Calculated properties

Task: estimate the HSE result for AuAgCl6 [R-3] ((0001) plane strained biaxially by -1%).
Answer: average volume per atom 25.1 Å^3/atom

Q: What does PET-OMat-S (machine-learned potential) give for CsMgInBr2Cl4 [C2]?
A: The average volume per atom is 35.2 Å^3/atom.

Q: What does PET-OMAD-S+D3(BJ) (machine-learned potential) give for MgHgGe2As3P [P1]?
A: The average volume per atom is 23.3 Å^3/atom.

Task: estimate the rev-vdW-DF2 result for PN2Cl5 [P1].
Answer: average volume per atom 26.1 Å^3/atom